First-principles data

| crystal | symmetry | system | method | calculated band gap [eV] | experiment |
|---|---|---|---|---|---|
| Ca3Pb | Pm-3m | +1.6% uniaxial strain along [001] | AM05 | 0.00 | - |
| MoNbTe4 | P2_1/m, monoclinic | - | LDA | 0.00 | - |
| CoFe2Ge2Mn | P3m1, trigonal | - | LAK | 0.00 | - |
| S2SeTeZn4 | P3m1, trigonal | - | LDA | 0.18 | - |
| N6Ti3V2Zr | Pmm2, orthorhombic | -1.6% biaxial strain parallel to (001) | PBE | 0.00 | - |
| Hf2N5Ti2V | R-3m, rhombohedral | - | PBE | 0.00 | - |
| Se2Si | P-3m1, trigonal | - | HSE06 | 0.98 | Se2Si (phase not stated): band gap = 2.4 eV |
| Cd3HgS3Se | P3m1, trigonal | using the HgZn3S3Se cell parameters | HSE06@PBE | 1.70 | - |
| Al2GaInO6 | Cm, monoclinic | (010) biaxial strain, ε∥ = +4.5%, ε⊥ = 0 | PBE0@PBE | 4.56 | - |
| Al2Ga3InP6 | Cm, monoclinic | - | HSE06@PBE | 2.18 | - |
| C2MoTa | P-6m2, hexagonal | at p = 3 GPa | PBE | 0.00 | - |
| CdSn3O4 | Cm | - | HSE06@PBE | 1.48 | - |